DFT results

r2SCAN gives Th3Al2C2 (I4/mmm) a worst-axis ρ0λ of 46.7 ×10⁻¹⁶ Ω m².